Computed values

compound  case  functional  remark  result
bcc Mo(110) / about 10 Å of melt-quenched TaN / fcc Cu(111) junction  the lowest in energy of 3 small samples, listed from the bottom up, matched at 11:14 surface cells, strained by up to 1.7%, each crystal's close-packed rows turned from the last one's by 4°  r²SCAN  a learned potential made the glass  mean Bader net charge q of the N atoms in the interfacial layer -1.68 e; mean Bader net charge q of the Ta atoms in the interfacial layer 1.68 e
12.3 N/nm² at the interface of two hcp Ru(0001) crystals  written bottom/top, parallel close-packed rows  r²SCAN  an idealized interface  mean Bader net charge q of the N atoms in the interfacial layer -1.01 e; shortest N–Ru interatomic distance 1.97 Å
CsCl-type RhAl(110) / about 10 Å of melt-quenched TaN / CsCl-type RhAl(110) junction  lowest total energy among 3 small samples, stack order bottom → top, close-packed rows aligned parallel  r²SCAN  a learned potential made the glass  mean Bader net charge q of the N atoms in the interfacial layer -1.71 e; mean Bader net charge q of the Ta atoms in the interfacial layer 1.75 e
bcc Mo(110) metal-to-metal contact with an interfacial layer of melt-quenched TaN, ca. 10 Å thick  lowest total energy among 3 small samples, stack order bottom → top, close-packed rows aligned parallel  r²SCAN  a learned potential made the glass  mean Bader net charge q of the N atoms in the interfacial layer -1.67 e; mean Bader net charge q of the Ta atoms in the interfacial layer 1.57 e